Computed values

formula  system  method  mean Ni–OH bond distance [Å]  average nickel–water bond length [Å]  average number of H-bonds donated to outer-shell waters  average number of H-bonds accepted from outer-shell waters
aqueous-phase [Ni(OH)2(H2O)4]+  octahedral, doublet  B3LYP-D4/C-PCM with 12 explicit outer waters  1.853  2.064  9.5  5.5